Computed values

Calculations on Sc6Co5 [Immm, no. 71] with r2SCAN yield an electrons per atom (filled shells, Sc 3d) of 2.0, a band centre from the Fermi level (filled shells, Sc 3d) of -1.70 eV, an electrons per atom (filled shells, Co 3d) of 7.9 and a band centre from the Fermi level (filled shells, Co 3d) of -1.76 eV.

With r2SCAN, we obtain for CaIn15Sn4 [P4/mmm] an electrons per atom (filled shells, In 5s) of 1.4, a band centre from the Fermi level (filled shells, In 5s) of -4.54 eV, an electrons per atom (filled shells, In 5p) of 1.8, a band centre from the Fermi level (filled shells, In 5p) of -3.56 eV, an electrons per atom (filled shells, Sn 5s) of 1.6 and a band centre from the Fermi level (filled shells, Sn 5s) of -6.44 eV.